Simulation summary

HfSiO4 [I41/amd], La on Hf's site next to a vacancy of O, charge -2, spin 1/2, about Cs symmetry, nucleus: O with 1 Si at 1.62 Å, 1 Hf at 2.08 Å and 1 La at 2.48 Å, 5.16 Å from the atom with the most spin, mean of 2 alike by HSE06 hybrid DFT → smallest-magnitude principal value of the ¹⁷O hyperfine tensor -6.87 MHz, principal component of A(¹⁷O) with the second-largest magnitude -7.01 MHz, principal component of A(¹⁷O) with the largest absolute value -13.3 MHz, core-polarization contribution to the ¹⁷O isotropic hyperfine coupling constant 1.44 MHz
Ru(Me-amd)2(CO)2 adsorbed on Al-terminated RuAl(100) precovered with 22.3 Ru per nm², 1.61 nm² cell, Me-amd: N,N'-dimethylacetamidinate by rev-vdW-DF2 (remark: an adsorbed state may be short-lived; the search may have missed a lower arrangement of the layer) → net Bader charge of the adsorbate -1.25 e, Δφ on adsorption -0.95 eV, largest harmonic frequency of the adsorbed species 3087 cm-1
reaction Al(N(CH3)2)(iPr-amd)* → Al(iPr-amd)* + N(CH3)2* on Al/Cu-terminated θ-CuAl2(101), iPr-amd: N,N'-diisopropylacetamidinate by harmonic transition-state theory on rev-vdW-DF2 (remark: this method missed its lab check on barriers) → log10 of the forward rate constant in s⁻¹ at 200 °C 5.7, log10 of the forward rate constant in s⁻¹ at 300 °C 7.2, log10 of the forward rate constant in s⁻¹ at 400 °C 8.2, log10 of the reverse rate constant in s⁻¹ at 300 °C, per site at unit coverages 10.1
aluminum nitride, Pd dopant on an Al site, charge state +2, total spin 1/2, point group approx. Cs by PBEsol on HSE06 geometries → total aluminum spin population 0.05 electrons, total nitrogen spin population 0.60 electrons, total palladium spin population 0.34 electrons